DFT results

Within DFT-LDA, cubic Mn$_{2}$RuSn [F$\bar{4}$3m, #216] (remark: doubtful) is found to have a calculated band gap of 0.0 eV. Cu2As2ClF9 [P1] (middle pair) was studied in HSE06+D3(BJ) (remark: not the ground state; doubtful: it includes the strain energy of another functional's geometry), where its interaction energy of the pair (negative for attraction) equals -0.219 eV.